Formula & Case & Functional & Remark & Binding energy (positive if bound) relative to interstitial H 5.7 Å into the amorphous Si3N4 (Fermi level at the VBM of Al0.25Ga0.75N) [eV] \\
\hline
silicon dangling bond back-bonded to three N atoms with an H atom added, near the interface of Si$_3$N$_4$ on the polar faces of Al$_{0.25}$Ga$_{0.75}$N & 1.0 Å deep in a-Si$_3$N$_4$ on N-face Al$_{0.25}$Ga$_{0.75}$N (000-1), interface 2 & HSE06 hybrid DFT & one site in one model; a lower structure may be missing; a form with H as a separate proton is probably lower; not checked against measurements & -3.88 \\